Simulation summary

V7Cu (I4/mmm) / GGA-PBEsol / K_0: 195 GPa
BeZn2Se2Te (P3m1) / r²SCAN / electron effective mass: 0.16 mₑ
FeRh4AgGa2 intermetallic (P4/mmm) / PET-OMat-S (machine-learned potential) / K_0: 178 GPa
CaSbO3 (R-3) / Hartree-Fock / energy at which optical absorption first reaches 10 per micrometre: 9.619 eV / reflectance R at λ = 589 nm: 7.336 % / n(589 nm): 1.743 / 589 nm extinction coefficient: 0.000 / n(193 nm): 1.879 / 193 nm extinction coefficient: 0.000
TiIr2Ga intermetallic (I4/mmm), uniaxial strain ε = -1% along [001] / HSE / average DOS within approximately ±0.2 eV of the Fermi level: 0.190 states/eV per atom / average band velocity magnitude at E_F: 9.083 10⁵ m/s / strain-induced change in total energy: 1.300 meV/atom / uniaxial stress σ (positive in tension): -2.885 GPa
Ba2SnGeO6 (P4/mmm), +1.2% biaxial strain in the (001) plane / rigid-ion Morse (force field) / strain-induced change in total energy: 2.908 meV/atom / mean in-plane stress σ_∥ (positive = tensile): 2.921 GPa
Ni4Al5 intermetallic (P-1) / GGA-PBEsol / average DOS within approximately ±0.2 eV of the Fermi level: 0.323 states/eV per atom
Nb15Co intermetallic (Cmmm), uniaxial strain ε = -0.8% along [010] / r²SCAN / longest Nb–neighbour distance in the first coordination sphere: 3.333 Å / mean transverse normal strain: 0.353 %